rev-vdW-DF2//r2SCAN+rVV10 gives the reaction Ga* + 3 F* + 3 HBr(g) → Ga vacancy + GaBr3(g) + 3 HF(g) at a top Ga atom (originally bonded to 5 F) on GaF3(01-12), fivefold site (2.01 nm² surface cell) (remark: r2SCAN+rVV10 missed its lab check on which materials etch) an overall ΔE per removed atom of 2.21 eV.
HSE06-D3(BJ)//r2SCAN+rVV10 predicts that the etch reaction CaF2(s) + 2 CO(g) → CaF2(CO)2(g) of bulk solid CaF2 [Fm-3m] (remark: only r2SCAN+rVV10 has a lab check's verdict) has an overall ΔE per removed atom of 3.89 eV.
RPBE//r2SCAN+rVV10 predicts that the etch reaction MnCl2(s) + 2 C2H6(g) → Mn(C2H5)2(g) + 2 HCl(g) of bulk MnCl2 [R-3m] (remark: only r2SCAN+rVV10 has a lab check's verdict) has an overall ΔE per removed atom of 5.38 eV.
HSE06-D3(BJ)//r2SCAN+rVV10 predicts that the etch reaction ZnCl2(s) + HI(g) → ZnClI(g) + HCl(g) of bulk solid ZnCl2 [Pna21] (remark: only r2SCAN+rVV10 has a lab check's verdict) has an overall ΔE per removed atom of 1.32 eV.
RPBE//r2SCAN+rVV10 gives the reaction Al* + 3 F* + 3 CH3COOH(g) → Al(CH3COO)3(g) + 3 HF(g) at the added Al atom (originally bonded to 5 F) on α-AlF3(01-12) with one added AlF3 unit (1.92 nm² cell) (remark: r2SCAN+rVV10 missed its lab check on which materials etch) an overall ΔE per removed atom of 1.99 eV.
rev-vdW-DF2//r2SCAN+rVV10 gives the reaction Ni* + 2 CO(g) → Ni(CO)2(g) at the added Ni atom (originally bonded to 3 Ni) on Ni(111) with an adatom (1.30 nm² surface cell) (remark: not checked against measurements) an overall ΔE per removed atom of -1.09 eV.
ωB97M-V//r2SCAN+rVV10 predicts that the reaction Sn* + 4 F* + 3 CH3OH(g) → Sn vacancy + SnF(OCH3)3(g) + 3 HF(g) at a top Sn atom (originally bonded to 6 F) on SnF4(001) (1.65 nm² cell) (remark: r2SCAN+rVV10 missed its lab check on which materials etch) has an overall ΔE per removed atom of 5.09 eV.
HSE06-D3(BJ)//r2SCAN+rVV10 gives the reaction Hf* + 4 F* + C2H6(g) → Hf vacancy + HfF3(C2H5)(g) + HF(g) at a top Hf atom (originally bonded to 6 F) on HfOF2 (amorphous) (1.39 nm² surface cell) (remark: r2SCAN+rVV10 missed its lab check on which materials etch; one site of one small amorphous model) an overall ΔE per removed atom of 4.78 eV.
rev-vdW-DF2//r2SCAN+rVV10 predicts that the reaction Hf* + 4 F* + 3 H2(g) → Hf vacancy + HfH3F(g) + 3 HF(g) at a top Hf atom (originally bonded to 6 F; already out on the surface, 6.3 Å from its lattice site) on fluorinated m-HfO2(-111) with 18.3 F/nm² (reconstructed surface, 1.31 nm² cell) (remark: r2SCAN+rVV10 missed its lab check on which materials etch; the surface has many rebuilt forms, and lower ones may exist; the surface is metastable, as it has a lower form) has an overall ΔE per removed atom of 8.84 eV.
RPBE//r2SCAN+rVV10 predicts that the etch reaction 1/2 La2O3(s) + 3 HCl(g) + PMe3(g) → LaCl3(PMe3)(g) + 1.5 H2O(g) of bulk solid La2O3 [P-3m1] (remark: only r2SCAN+rVV10 has a lab check's verdict) has an overall ΔE per removed atom of -1.42 eV.
rev-vdW-DF2//r2SCAN+rVV10 gives the etch reaction LiF(s) + 2 THF(g) → LiF(THF)2(g) of bulk solid LiF [Fm-3m] (remark: only r2SCAN+rVV10 has a lab check's verdict) an overall ΔE per removed atom of 1.20 eV.
rev-vdW-DF2//r2SCAN+rVV10 predicts that the reaction Pb* + 2 F* + H2(g) → Pb vacancy + PbHF(g) + HF(g) at a top Pb atom (originally bonded to 7 F) on (111) crystal plane of beta-phase PbF2, as a surface (1.35 nm² surface cell) (remark: r2SCAN+rVV10 missed its lab check on which materials etch; may include a rearrangement of the surface; the vacancy's form may be peculiar to r2SCAN+rVV10) has an overall ΔE per removed atom of 4.57 eV.
RPBE//r2SCAN+rVV10 gives the reaction Zn* + 2 F* + HBr(g) → ZnFBr(g) + HF(g) at the added Zn atom (originally bonded to 5 F) on ZnF2(110) with a single ZnF2 unit added (1.65 nm² surface cell) (remark: r2SCAN+rVV10 missed its lab check on which materials etch) an overall ΔE per removed atom of -0.07 eV.
ωB97M-V//r2SCAN+rVV10 gives the reaction La* + 3 F* + 3 iPrOH(g) → La vacancy + La(OiPr)3(g) + 3 HF(g) at a top La atom (originally bonded to 9 F) on LaF3(0001) surface (1.33 nm² surface cell) (remark: r2SCAN+rVV10 missed its lab check on which materials etch) an overall ΔE per removed atom of 8.41 eV.
RPBE//r2SCAN+rVV10 predicts that the reaction Sc* + 3 F* + CH3SH(g) → Sc vacancy + ScF2(SCH3)(g) + HF(g) at a top Sc atom (originally bonded to 5 F) on ScF3(100) at its fivefold site (1.62 nm² cell) (remark: r2SCAN+rVV10 missed its lab check on which materials etch; includes a rearrangement of the surface; the vacancy's form may be peculiar to r2SCAN+rVV10) has an overall ΔE per removed atom of 5.56 eV.
HSE06-D3(BJ)//r2SCAN+rVV10 gives the reaction Zr* + 4 F* + 2 Ga(NMe2)3(g) → Zr vacancy + ZrF2(NMe2)2(g) + 2 GaF(NMe2)2(g) at a top Zr atom (originally bonded to 6 F) on ZrF4 (amorphous) (1.39 nm² surface cell) (remark: r2SCAN+rVV10 missed its lab check on which materials etch; one site of one small amorphous model) an overall ΔE per removed atom of 3.55 eV.